trigonal NbTi2SiC4 (space group P3m1, No. 156), (11-20) facet, 4.9 Å film | DFT (r2SCAN) | work function 3.85 eV